Relaxed structures from a DFT study of Tl on Si's site at the perfect 60° dislocation in Si (Fd-3m)

They can include metastable forms and reference structures, such as a clean host or a free molecule. Learned potentials proposed many of the starting structures, and made any amorphous part.

The defect in the dipole's cell (Si575Tl, charge -1), relaxed in r2SCAN:
576
Lattice="18.2425 -18.9558 -1.0481 21.6862 18.9558 0.6063 0 0 15.3992" pbc="T T T"
Si 23.819 -0.399 -0.184
Si 25.958 0.449 -0.191
Si 17.624 -2.763 -0.062
Si 19.821 -16.204 0.007
Si 22.105 -15.408 0.02
Si 20.052 -6.72 0.05
Si 22.263 -5.922 0.048
Si 15.476 -3.599 0.006
Si 22.107 -3.555 -0.035
Si 24.314 -2.736 -0.018
Si 15.497 -15.42 0.064
Si 15.642 -13.073 0.133
Si 22.268 -13.042 0.07
Si 24.539 -12.283 0.111
Si 17.846 -12.245 0.087
Si 17.892 -9.888 0.105
Si 24.585 -9.895 0.107
Si 20.103 -9.084 0.081
Si 13.5 -6.835 0.144
Si 26.846 -6.686 0.122
Si 15.641 -5.952 0.086
Si 11.299 -3.181 0.141
Tl 29.168 -3.23 0.114
Si 13.539 -9.153 0.173
Si 26.833 -9.097 0.167
Si 29.106 -5.89 0.187
Si 11.339 -9.883 0.341
Si 10.893 -0.933 0.329
Si 31.731 -2.572 0.369
Si 32.307 -0.281 0.447
Si 9.127 -6.143 0.48
Si 38.799 -0.425 0.51
Si 34.552 0.433 0.514
Si 6.913 -6.784 0.603
Si 9.144 -3.858 0.586
Si 34.97 2.756 0.727
Si 4.993 -2.747 0.754
Si 30.788 3.84 0.894
Si 33.022 6.767 0.878
Si 5.437 -0.412 0.967
Si 7.711 0.309 1.037
Si 1.147 0.41 0.971
Si 30.807 6.125 1
Si 8.401 2.618 1.132
Si 28.596 9.866 1.14
Si 29.041 0.893 1.152
Si 28.638 3.146 1.338
Si 10.842 3.288 1.341
Si 10.841 5.741 1.295
Si 26.437 6.816 1.336
Si 13.087 9.053 1.314
Si 26.397 9.134 1.307
Si 24.303 13.068 1.348
Si 17.675 5.911 1.433
Si 24.291 5.942 1.395
Si 13.096 6.63 1.359
Si 19.886 6.71 1.431
Si 19.835 9.073 1.4
Si 15.342 9.861 1.374
Si 22.046 9.88 1.376
Si 22.096 12.239 1.394
Si 15.391 12.256 1.372
Si 17.666 13.021 1.412
Si 24.461 15.419 1.416
Si 15.622 2.722 1.495
Si 22.305 2.749 1.542
Si 17.829 3.546 1.514
Si 24.452 3.592 1.476
Si 17.842 15.39 1.461
Si 20.125 16.188 1.473
Si 13.975 -0.459 1.674
Si 20.536 -0.412 1.726
Si 16.114 0.385 1.662
Si 22.712 0.407 1.733
Si 27.153 -0.265 1.792
Si 18.76 -15.399 1.946
Si 18.753 -3.568 1.879
Si 14.375 -2.81 1.925
Si 20.935 -2.761 1.868
Si 16.525 -16.236 1.969
Si 18.929 -13.039 2.002
Si 21.167 -12.239 1.996
Si 21.22 -9.87 2.006
Si 16.795 -9.098 2.036
Si 23.457 -9.08 2.021
Si 16.738 -6.745 2.011
Si 23.426 -6.698 1.984
Si 18.922 -5.929 1.966
Si 25.661 -5.88 2.016
Si 12.364 -3.909 2.045
Si 25.515 -3.488 1.968
Si 14.575 -12.262 2.066
Si 14.611 -9.926 2.095
Si 27.975 -9.929 2.111
Si 30.233 -6.664 2.139
Si 12.435 -6.191 2.121
Si 27.691 -2.551 2.113
Si 32.518 -5.88 2.242
Si 10.235 -9.164 2.304
Si 32.704 -3.488 2.302
Si 31.18 0.708 2.256
Si 10.23 -6.864 2.365
Si 35.028 -2.765 2.369
Si 35.516 -0.427 2.439
Si 8.125 -2.952 2.546
Si 37.781 0.381 2.458
Si 5.865 -5.964 2.551
Si 5.94 -3.638 2.647
Si 33.955 3.614 2.669
Si 10.847 -0.9 2.774
Si 31.75 2.934 2.759
Si 34.054 5.944 2.774
Si 2.193 -0.398 2.897
Si 4.48 0.404 2.936
Si 8.569 -0.671 2.957
Si 4.953 2.741 2.993
Si 29.714 6.827 2.975
Si 29.697 9.13 3.035
Si 7.299 3.462 3.059
Si 7.419 5.852 3.093
Si 27.549 6.045 3.241
Si 9.708 6.594 3.198
Si 11.974 9.875 3.24
Si 25.308 9.935 3.226
Si 12.149 2.622 3.321
Si 14.286 5.872 3.306
Si 16.52 6.691 3.345
Si 23.187 6.733 3.319
Si 16.481 9.071 3.309
Si 23.134 9.086 3.294
Si 18.72 9.86 3.325
Si 18.774 12.229 3.335
Si 25.344 12.261 3.258
Si 21.014 13.031 3.33
Si 25.538 2.825 3.432
Si 14.396 3.49 3.383
Si 21.172 3.56 3.447
Si 27.64 3.72 3.367
Si 21.004 5.918 3.363
Si 21.197 15.391 3.389
Si 23.439 16.22 3.371
Si 12.689 0.304 3.502
Si 18.99 2.748 3.462
Si 17.22 -0.425 3.63
Si 19.382 0.401 3.622
Si 23.918 -0.387 3.684
Si 26.069 0.528 3.699
Si 22.084 -3.552 3.826
Si 17.632 -2.768 3.794
Si 24.29 -2.742 3.845
Si 19.825 -16.197 3.86
Si 15.465 -15.432 3.9
Si 22.106 -15.395 3.871
Si 22.272 -13.029 3.919
Si 17.839 -12.253 3.935
Si 20.099 -9.086 3.929
Si 20.05 -6.721 3.896
Si 15.64 -5.958 3.941
Si 22.262 -5.921 3.895
Si 15.486 -3.603 3.851
Si 11.221 -3.001 3.854
Si 15.629 -13.078 3.972
Si 24.545 -12.266 3.958
Si 17.888 -9.892 3.954
Si 24.593 -9.874 3.955
Si 26.849 -9.075 4.014
Si 13.512 -6.874 4.048
Si 26.839 -6.649 3.966
Si 29.088 -5.758 4.018
Si 29.051 -3.299 3.996
Si 13.542 -9.184 4.053
Si 11.336 -9.906 4.196
Si 31.504 -2.64 4.178
Si 32.063 -0.305 4.201
Si 9.137 -6.098 4.318
Si 34.407 0.41 4.323
Si 6.923 -6.757 4.444
Si 9.137 -3.8 4.409
Si 38.816 -0.429 4.369
Si 5.018 -2.749 4.62
Si 34.923 2.735 4.56
Si 33.013 6.742 4.736
Si 1.141 0.418 4.819
Si 30.8 3.784 4.767
Si 5.538 -0.424 4.858
Si 30.799 6.082 4.862
Si 7.882 0.287 4.975
Si 8.434 2.623 4.993
Si 28.599 9.891 4.983
Si 26.424 6.857 5.131
Si 26.394 9.168 5.127
Si 10.857 3.294 5.2
Si 10.848 5.743 5.151
Si 24.289 5.958 5.245
Si 13.103 6.621 5.218
Si 13.095 9.038 5.175
Si 15.345 9.858 5.228
Si 22.046 9.882 5.226
Si 22.097 12.241 5.246
Si 15.392 12.253 5.221
Si 24.309 13.064 5.21
Si 15.61 2.722 5.342
Si 28.714 2.983 5.321
Si 24.436 3.609 5.34
Si 17.671 5.908 5.284
Si 19.884 6.708 5.284
Si 19.834 9.073 5.252
Si 17.669 13.015 5.265
Si 17.867 15.381 5.326
Si 24.477 15.418 5.281
Si 20.139 16.184 5.332
Si 22.295 2.756 5.387
Si 17.824 3.541 5.365
Si 13.842 -0.504 5.496
Si 16.008 0.374 5.496
Si 22.707 0.412 5.549
Si 20.545 -0.412 5.559
Si 18.748 -3.574 5.737
Si 20.925 -2.761 5.725
Si 27.239 -0.317 5.676
Si 16.505 -16.233 5.811
Si 18.749 -15.403 5.793
Si 21.164 -12.241 5.847
Si 23.416 -6.703 5.835
Si 18.928 -5.932 5.817
Si 12.29 -3.741 5.807
Si 25.535 -3.504 5.792
Si 14.375 -2.813 5.762
Si 18.924 -13.042 5.851
Si 14.591 -12.278 5.922
Si 21.217 -9.872 5.856
Si 16.799 -9.098 5.887
Si 23.455 -9.084 5.872
Si 16.745 -6.743 5.862
Si 12.386 -6.065 5.937
Si 25.651 -5.888 5.872
Si 27.789 -2.639 5.874
Si 14.627 -9.952 5.955
Si 27.975 -9.915 5.959
Si 30.224 -6.608 5.977
Si 10.238 -9.146 6.144
Si 32.516 -5.868 6.087
Si 32.635 -3.475 6.118
Si 10.221 -6.844 6.205
Si 34.989 -2.756 6.187
Si 35.463 -0.419 6.246
Si 31.368 0.652 6.219
Si 37.752 0.385 6.285
Si 5.883 -5.959 6.406
Si 8.19 -2.952 6.418
Si 29.088 0.882 6.403
Si 5.987 -3.629 6.51
Si 33.996 3.621 6.533
Si 31.808 2.935 6.633
Si 34.07 5.947 6.629
Si 2.175 -0.394 6.729
Si 4.443 0.417 6.747
Si 4.954 2.748 6.835
Si 29.705 6.848 6.814
Si 8.772 -0.728 6.915
Si 7.301 3.48 6.9
Si 7.42 5.867 6.937
Si 29.699 9.148 6.876
Si 9.709 6.606 7.046
Si 27.572 3.891 7.133
Si 27.5 6.173 7.058
Si 23.138 9.094 7.146
Si 11.965 9.908 7.068
Si 25.326 9.911 7.086
Si 25.364 12.247 7.114
Si 12.152 2.59 7.181
Si 14.395 3.476 7.24
Si 14.285 5.859 7.163
Si 21.011 5.917 7.214
Si 16.517 6.686 7.197
Si 23.191 6.744 7.171
Si 16.48 9.066 7.16
Si 18.718 9.856 7.178
Si 18.771 12.224 7.187
Si 21.011 13.026 7.182
Si 21.196 15.386 7.244
Si 23.429 16.224 7.217
Si 18.99 2.748 7.311
Si 25.555 2.799 7.254
Si 21.174 3.556 7.3
Si 17.216 -0.422 7.444
Si 12.753 0.277 7.426
Si 23.819 -0.4 7.515
Si 19.389 0.401 7.452
Si 25.958 0.447 7.506
Si 17.613 -2.764 7.637
Si 19.823 -16.2 7.707
Si 22.109 -15.402 7.72
Si 20.048 -6.723 7.749
Si 22.259 -5.925 7.747
Si 15.468 -3.6 7.706
Si 22.099 -3.559 7.664
Si 24.309 -2.739 7.682
Si 15.479 -15.434 7.764
Si 15.634 -13.083 7.833
Si 22.274 -13.033 7.769
Si 17.84 -12.251 7.787
Si 24.548 -12.269 7.81
Si 17.889 -9.892 7.805
Si 24.595 -9.874 7.807
Si 20.1 -9.087 7.78
Si 13.498 -6.835 7.843
Si 26.842 -6.645 7.82
Si 15.639 -5.952 7.785
Si 29.089 -3.3 7.836
Si 11.3 -3.181 7.841
Si 13.538 -9.153 7.873
Si 26.851 -9.072 7.866
Si 29.097 -5.755 7.885
Si 11.339 -9.883 8.041
Si 10.894 -0.934 8.03
Si 31.538 -2.636 8.051
Si 32.226 -0.324 8.143
Si 9.128 -6.143 8.18
Si 38.797 -0.424 8.21
Si 34.502 0.396 8.214
Si 6.913 -6.784 8.302
Si 9.145 -3.858 8.285
Si 34.945 2.732 8.426
Si 5 -2.747 8.453
Si 30.791 3.841 8.594
Si 33.022 6.768 8.578
Si 5.441 -0.411 8.666
Si 7.714 0.309 8.736
Si 1.148 0.412 8.671
Si 30.807 6.127 8.699
Si 29.042 0.915 8.85
Si 8.403 2.619 8.832
Si 28.596 9.866 8.839
Si 28.636 3.163 9.038
Si 10.844 3.289 9.041
Si 10.842 5.743 8.995
Si 26.437 6.817 9.036
Si 13.086 9.062 9.014
Si 26.397 9.135 9.007
Si 24.305 13.067 9.047
Si 17.676 5.911 9.133
Si 24.289 5.947 9.091
Si 13.095 6.633 9.059
Si 19.887 6.709 9.131
Si 19.837 9.071 9.1
Si 15.342 9.864 9.074
Si 22.047 9.88 9.078
Si 22.098 12.238 9.095
Si 15.386 12.26 9.072
Si 17.663 13.022 9.112
Si 24.471 15.417 9.116
Si 15.624 2.717 9.194
Si 22.304 2.75 9.239
Si 17.828 3.545 9.215
Si 24.449 3.599 9.165
Si 17.831 15.391 9.161
Si 20.121 16.188 9.174
Si 13.975 -0.46 9.374
Si 20.532 -0.412 9.422
Si 16.114 0.382 9.362
Si 22.708 0.407 9.429
Si 27.176 -0.29 9.454
Si 18.756 -15.399 9.644
Si 18.744 -3.571 9.574
Si 25.538 -3.494 9.639
Si 14.372 -2.81 9.627
Si 20.922 -2.761 9.559
Si 16.519 -16.238 9.667
Si 18.928 -13.039 9.7
Si 21.167 -12.238 9.695
Si 21.22 -9.87 9.705
Si 16.793 -9.1 9.735
Si 23.457 -9.079 9.722
Si 16.736 -6.747 9.711
Si 23.42 -6.699 9.684
Si 18.92 -5.93 9.666
Si 25.654 -5.881 9.723
Si 12.362 -3.91 9.747
Si 27.786 -2.609 9.682
Si 14.573 -12.264 9.766
Si 14.609 -9.927 9.794
Si 27.975 -9.92 9.811
Si 30.224 -6.615 9.842
Si 12.435 -6.192 9.822
Si 32.517 -5.878 9.948
Si 10.235 -9.164 10.004
Si 32.635 -3.489 9.992
Si 34.99 -2.762 10.049
Si 31.167 0.71 9.967
Si 10.229 -6.864 10.065
Si 35.5 -0.43 10.136
Si 8.128 -2.953 10.246
Si 37.771 0.381 10.153
Si 5.866 -5.964 10.251
Si 5.942 -3.638 10.347
Si 33.952 3.612 10.369
Si 10.848 -0.901 10.475
Si 31.747 2.936 10.461
Si 34.053 5.942 10.473
Si 2.196 -0.398 10.594
Si 4.483 0.405 10.634
Si 8.57 -0.671 10.657
Si 4.955 2.742 10.692
Si 29.714 6.828 10.675
Si 29.696 9.13 10.735
Si 7.301 3.465 10.758
Si 7.421 5.856 10.792
Si 27.549 6.046 10.942
Si 9.71 6.599 10.896
Si 11.964 9.902 10.922
Si 25.309 9.934 10.926
Si 12.15 2.621 11.021
Si 14.289 5.866 11
Si 16.52 6.691 11.044
Si 23.188 6.73 11.02
Si 16.482 9.072 11.008
Si 23.136 9.084 10.995
Si 18.721 9.858 11.023
Si 18.774 12.227 11.032
Si 25.346 12.26 10.959
Si 21.015 13.03 11.028
Si 25.542 2.821 11.103
Si 14.398 3.486 11.08
Si 21.174 3.558 11.146
Si 27.643 3.721 11.073
Si 21.005 5.916 11.063
Si 21.205 15.39 11.08
Si 23.445 16.22 11.065
Si 12.69 0.303 11.202
Si 18.992 2.747 11.161
Si 17.221 -0.427 11.329
Si 19.383 0.4 11.322
Si 23.915 -0.386 11.374
Si 26.07 0.526 11.365
Si 22.084 -3.553 11.499
Si 17.633 -2.77 11.494
Si 24.288 -2.741 11.52
Si 19.825 -16.197 11.556
Si 15.464 -15.433 11.6
Si 22.106 -15.395 11.568
Si 22.272 -13.029 11.618
Si 17.838 -12.253 11.634
Si 20.099 -9.086 11.628
Si 20.05 -6.721 11.595
Si 15.64 -5.958 11.641
Si 22.261 -5.921 11.596
Si 15.487 -3.604 11.551
Si 11.221 -3.001 11.556
Si 15.628 -13.079 11.671
Si 24.545 -12.266 11.657
Si 17.888 -9.892 11.653
Si 24.593 -9.874 11.656
Si 26.849 -9.075 11.716
Si 13.512 -6.874 11.748
Si 26.838 -6.649 11.672
Si 29.086 -5.758 11.742
Si 29.049 -3.299 11.656
Si 13.542 -9.185 11.752
Si 11.336 -9.907 11.896
Si 31.499 -2.64 11.904
Si 32.058 -0.305 11.911
Si 9.137 -6.098 12.018
Si 34.404 0.409 12.026
Si 6.923 -6.758 12.144
Si 9.137 -3.8 12.111
Si 38.816 -0.429 12.06
Si 5.019 -2.749 12.319
Si 34.921 2.734 12.261
Si 33.011 6.741 12.435
Si 1.141 0.418 12.512
Si 30.796 3.782 12.47
Si 5.538 -0.424 12.556
Si 30.797 6.08 12.561
Si 7.881 0.287 12.674
Si 8.434 2.623 12.692
Si 28.599 9.89 12.684
Si 10.848 5.743 12.848
Si 26.425 6.855 12.833
Si 26.394 9.166 12.828
Si 10.857 3.294 12.898
Si 24.293 5.946 12.941
Si 13.103 6.62 12.902
Si 13.096 9.036 12.854
Si 15.344 9.859 12.924
Si 22.047 9.88 12.926
Si 22.098 12.24 12.945
Si 15.391 12.255 12.928
Si 24.309 13.063 12.908
Si 15.612 2.721 13.041
Si 28.714 2.968 13.026
Si 24.445 3.593 13.03
Si 17.672 5.907 12.983
Si 19.885 6.707 12.984
Si 19.835 9.072 12.951
Si 17.669 13.015 12.959
Si 17.867 15.38 12.997
Si 24.477 15.418 12.979
Si 20.14 16.184 13.012
Si 22.299 2.755 13.084
Si 17.826 3.54 13.065
Si 13.844 -0.505 13.196
Si 16.01 0.374 13.197
Si 22.711 0.412 13.248
Si 20.549 -0.414 13.256
Si 27.207 -0.284 13.336
Si 18.759 -3.572 13.433
Si 20.94 -2.761 13.417
Si 27.685 -2.576 13.436
Si 16.511 -16.232 13.507
Si 18.752 -15.403 13.491
Si 18.925 -13.042 13.55
Si 21.164 -12.242 13.546
Si 23.422 -6.703 13.536
Si 18.93 -5.931 13.517
Si 12.292 -3.741 13.509
Si 25.501 -3.499 13.459
Si 14.378 -2.813 13.463
Si 14.592 -12.277 13.621
Si 21.217 -9.873 13.555
Si 16.8 -9.097 13.586
Si 23.454 -9.086 13.573
Si 16.747 -6.742 13.561
Si 12.387 -6.066 13.638
Si 25.656 -5.887 13.579
Si 14.628 -9.951 13.654
Si 27.976 -9.923 13.66
Si 30.234 -6.658 13.68
Si 10.238 -9.147 13.844
Si 32.516 -5.866 13.794
Si 32.696 -3.468 13.818
Si 10.221 -6.844 13.905
Si 35.027 -2.761 13.866
Si 35.479 -0.418 13.942
Si 31.371 0.649 13.931
Si 37.762 0.385 13.979
Si 5.882 -5.959 14.106
Si 8.187 -2.952 14.119
Si 29.084 0.857 14.106
Si 5.984 -3.629 14.211
Si 33.995 3.622 14.234
Si 31.807 2.934 14.333
Si 34.07 5.948 14.328
Si 2.172 -0.394 14.426
Si 4.441 0.416 14.444
Si 4.952 2.746 14.534
Si 29.705 6.847 14.514
Si 8.771 -0.728 14.615
Si 7.299 3.477 14.598
Si 7.418 5.862 14.637
Si 29.699 9.147 14.576
Si 9.708 6.602 14.743
Si 11.977 9.88 14.749
Si 27.573 3.884 14.835
Si 27.501 6.167 14.759
Si 23.14 9.088 14.845
Si 25.326 9.911 14.786
Si 25.362 12.248 14.814
Si 12.152 2.59 14.88
Si 14.394 3.479 14.936
Si 14.283 5.863 14.857
Si 21.013 5.916 14.913
Si 16.516 6.686 14.895
Si 23.196 6.735 14.869
Si 16.479 9.066 14.858
Si 18.717 9.857 14.875
Si 18.771 12.225 14.885
Si 21.01 13.027 14.879
Si 21.189 15.387 14.935
Si 23.424 16.224 14.912
Si 18.994 2.747 15.011
Si 25.555 2.796 14.957
Si 21.178 3.556 15
Si 17.22 -0.421 15.144
Si 12.753 0.277 15.125
Si 19.395 0.399 15.152
